DFT results

- a-As$_{2}$Se$_{3}$, one CO molecule, at one cell's bottleneck, centred 2.17 Å from the nearest atom of the undisturbed glass, closest contact C to Se 3.07 Å: r2SCAN on r2SCAN+rVV10 geometries (remark: not checked against measurements; a learned potential made the glass) barrier to permeation (highest point of the easiest path through the glass, relative to the free gas) 0.79 eV, barrier to diffusion (highest point of the easiest path through the glass, relative to the lowest site) 0.78 eV
- a-Na$_{2}$Si$_{2}$O$_{5}$, one H2 molecule, at one cell's bottleneck, in a ring of 3 Na, 3 Si and 6 O atoms, centred 0.63 Å from the nearest atom of the undisturbed glass, closest contact H to O 1.94 Å: r2SCAN on r2SCAN+rVV10 geometries (remark: not checked against measurements; a learned potential made the glass; bonds of the glass change; the top is approximate, as no saddle converged) barrier to permeation (highest point of the easiest path through the glass, relative to the free gas) 0.89 eV, barrier to diffusion (highest point of the easiest path through the glass, relative to the lowest site) 0.96 eV